Crystal, Space group, System, Theory, Remark, Result
Al₂Ag₂Se₃S, C2, -, HSE06 hybrid DFT, -, calculated VBM–CBM gap 2.5 eV
CmCl₃, P6₃/m, "(101̄0)-oriented surface, 12.7 Å film", DFT (PBEsol), -, electron affinity χ 5.0 eV
Al₂PdMn, P4/mmm, "(110)-oriented surface, 4.0 Å film", r2SCAN meta-GGA, doubtful: it includes the strain energy of another functional's geometry, E_surf 1.5 J m⁻²
GeSi₅, P6̄m2, "neutral Si vacancy (site 4 of 5), 48-atom cell, Ge-rich", mBEEF, doubtful: it includes the strain energy of another functional's geometry, formation energy 3.1 eV
Na2Li2ZrS3O, Cm, -, MACE-MPA-0+D3(BJ) (machine-learned potential), -, E_f -1.7 eV atom⁻¹
TlHgCsCl₆, P312, "Pb-on-Tl substitution, 1 in 6", HISS, -, calculated widest DOS gap near the Fermi level EF 1.671 eV; calculated HOMO-LUMO gap 1.153 eV; cell spin magnetic moment 1 μB; largest local magnetic moment (spin contribution) 0.237 μB
Al6P2As3Sb, P3m1, "Ge substituting for As (site 3 of 3), 1 in 9", SOGGA, -, calculated widest DOS gap near the Fermi level EF 0.431 eV; calculated HOMO-LUMO gap 0.000 eV
CuK₂Rb₃AsP, R3m, -, GAM, -, volume 34 A^3/atom
RuW₂Se₄, P1̄, -, PET-OMAD-S (machine-learned potential), without LO-TO splitting, highest-frequency Γ mode without LO–TO splitting 289 1/cm
ScLuO₃, Pnma, "(100)-oriented surface, 5.6 Å film", r²SCAN+rVV10, -, VBM depth below vacuum 6.0 eV
Cd₂MgS₃, Immm, "P-on-S substitution (site 2 of 2), 1 in 15", r2SCAN meta-GGA, -, calculated widest DOS gap near the Fermi level EF 0.742 eV; calculated HOMO-LUMO gap 0.000 eV
ZnCu₂SiS₃Te, Cm, "(010)-oriented surface, 3.8 Å film", DFT (PBEsol), -, VBM depth below vacuum 5.5 eV
CuZrLa, Cmcm, "(100)-oriented surface, 10.1 Å film", MACE-MPA-0 (machine-learned potential), -, E_surf 0.9 J m⁻²
AgScSe₂, P3̄m1, "In-on-Sc substitution, 1 in 9", r2SCAN meta-GGA, -, unit cell dimension a 3.909 angstrom; cell parameter along the c axis 6.642 angstrom; avg. dopant–NN distance (6 neighbors) 2.771 angstrom; change in cell volume per atom 0.756 %
B5N3P2, R3m, "neutral P-on-N antisite (site 1 of 3), 40-atom cell, from the pure elements", PET-OMAD-S (machine-learned potential), -, formation energy 2.0 eV
CdInSbS, R3m, "(11-20) surface, 11.0 Å film", HSE06 hybrid DFT, -, calculated Eg^dir 1.485 eV
LiRb₂AsO₄, Cmc2₁, "F-on-O substitution (site 3 of 3), 1 in 24", HSE06 hybrid DFT, -, unit cell dimension a 5.851 angstrom; lattice constant b 11.98 angstrom; cell parameter along the c axis 7.894 angstrom; avg. dopant–NN distance (2 neighbors) 2.171 angstrom; change in cell volume per atom 1.258 %
SnCdO₃, R3c, "(112̄0)-oriented surface, 5.5 Å film", HSE06 hybrid DFT, -, average nearest-neighbor distance 2.044 angstrom; film thickness (nucleus to nucleus) 4.688 angstrom; minimum interatomic distance 1.970 angstrom
RhSrBaO₃, C2/m, -, MACE-MPA-0 (machine-learned potential), without LO-TO splitting, highest-frequency Γ mode without LO–TO splitting 564 1/cm
BiGa₂Mg₄SbN₈, Pm, -, PET-OMAD-S+D3(BJ) (machine-learned potential), -, E_f -0.4 eV atom⁻¹
BiSc₄Se₃, Fmmm, -, r2SCAN meta-GGA, -, DOS within ~0.4 eV of EF 0.583 states/eV per atom
Ti2PdSi2, P4/mbm, -, r2SCAN meta-GGA, -, DOS within ~0.2 eV of EF 0.483 states/eV per atom
SnCuSb₂, I4̄2d, "(110)-oriented surface, 4.3 Å film", HLE17, -, calculated VBM–CBM gap 0.0 eV
AgCuCdSnSe4, C2, -, sX-LDA, -, calculated VBM–CBM gap 0.6 eV